r²SCAN+rVV10 gives I4/mmm Ba$_4$As$_2$O (101)/R$\bar{3}$m Ba$_2$PCl (0001) a work of separation of 0.43 J/m² and a shortest distance across of 2.92 Å.